Simulation summary

DFT-r2SCAN gives CaAlGaPo<sub>4</sub> in I222 a formation energy of -0.6 eV/atom.
WC predicts that LaIn2BiTe2S2 in P2/m (remark: doubtful: the gap is so narrow that the bands may be crossed or inverted) has a theoretical band gap of 0.1 eV.